DFT results

## AgGa3 (P4/mmm)
HSE results
remark: doubtful
⟨v_F⟩: 10.49 10⁵ m/s

## Ba2CoGa (R3m, no. 160)
rev-vdW-DF2 results
remark: doubtful
⟨v_F⟩: 2.111 10⁵ m/s

## CoCu2In (P4/mmm, no. 123)
GGA-PBEsol results
⟨v_F⟩: 3.769 10⁵ m/s
modulus of rigidity (Hill average): 67.72 GPa
Young's modulus E in the Hill approximation: 177.7 GPa
single-crystal elastic constant C11: 212.8 GPa
single-crystal elastic constant C12: 147.4 GPa
single-crystal elastic constant C13: 119.0 GPa

## Pd2PtSn (P4/mmm, no. 123), -3% biaxial strain in the (001) plane
GGA-PBEsol results
⟨v_F⟩: 2.575 10⁵ m/s
total energy per atom referenced to zero strain: 25.91 meV/atom
mean in-plane stress (negative in compression): -9.166 GPa

## AsGa (P6_3/mmc, no. 194)
r²SCAN results
remark: doubtful
⟨v_F⟩: 8.111 10⁵ m/s

## AsAuSn (P3m1, no. 156)
HSE results
remark: doubtful
⟨v_F⟩: 10.15 10⁵ m/s

## AsSn2Te (R-3m, no. 166)
BEEF-vdW results
remark: doubtful
⟨v_F⟩: 6.270 10⁵ m/s

## AuGaLiY (F-43m, no. 216)
HSE results
remark: doubtful
⟨v_F⟩: 8.008 10⁵ m/s

## CaYPt2 (P4/mmm), +0.75% uniaxial strain along [001]
r²SCAN results
remark: doubtful
⟨v_F⟩: 7.137 10⁵ m/s

## CaPd2Ti (P4/mmm, no. 123)
r²SCAN results
remark: doubtful
⟨v_F⟩: 3.415 10⁵ m/s

## MgMoRh2 (P4/mmm, no. 123)
HSE12s results
remark: doubtful
⟨v_F⟩: 7.018 10⁵ m/s

## orthorhombic IrV, -1% uniaxial strain along [100]
GGA-PBEsol results
⟨v_F⟩: 2.762 10⁵ m/s
total energy per atom referenced to zero strain: 1.099 meV/atom
uniaxial tensile stress (negative in compression): -2.881 GPa

## TaNbPd2 (P4/mmm)
MS0 results
remark: doubtful
⟨v_F⟩: 4.911 10⁵ m/s

## FeMoV2 (Fm-3m, no. 225)
HSE results
remark: doubtful
⟨v_F⟩: 3.548 10⁵ m/s

## Cd3Cu (Pmm2, no. 25), on the lattice of Ag3Cu
r²SCAN+D4 results
remark: doubtful
⟨v_F⟩: 13.45 10⁵ m/s

## AgMg2Pd (P4/mmm, no. 123)
DFT-LDA results
remark: doubtful
⟨v_F⟩: 9.140 10⁵ m/s